DFT results

## CaZrFe4Si4 (P4/mmm)
OFR2 results
electronic DOS in a window of about ±0.4 eV centered on the Fermi energy: 0.814 states/eV per atom
spin polarization near the Fermi level: -33.12 %

## YAgSi (Pnma), (100) surface plane, film 14.1 angstroms in thickness
DFT (PBEsol) results
calculated VBM–CBM gap: 0.00 eV

## RuSe2 (Pa-3), neutral v_Ru center, simulation box of 24 atoms
LAK results
calculated widest gap in the density of states around EF: 0.500 eV
calculated energy gap between occupied and unoccupied states: 0.000 eV
expt.: undoped RuSe2 (Pa-3): optical gap = 1.0 eV (298 K)

## Pt2AgAuGa4 (Pm)
WC results
remark: doubtful: it includes the strain energy of another functional's geometry
mixing energy relative to PtAuGa2 and PtAgGa2 in the Pmc21 structure: -2.420 meV atom⁻¹

## orthorhombic SrSnO3 (Pnma), Mg_Sr center, 1 in every 8 substituted
r2SCANh results
calculated widest gap in the density of states around EF: 3.459 eV
calculated energy gap between occupied and unoccupied states: 3.459 eV
expt.: SrSnO3 (Pnma): optical gap = 3.88 eV (298 K, direct allowed, undoped sample, UV-visible absorption)

## AuCu2In4, (100) film, about 11 Å thick (on the ordered crystal's own axes)
vdW-DF2 results
vacuum work function: 4.49 eV

## HfSiO4 (I41/amd), Re substituting for Hf, 1 in 8
DFT (PBEsol) results
remark: doubtful
ΔE_sub: 9.88 eV

## CaPd4Ga6 (P-6m2)
DFT (PBEsol) results
electronic DOS in a window of about ±0.4 eV centered on the Fermi energy: 0.356 states/eV per atom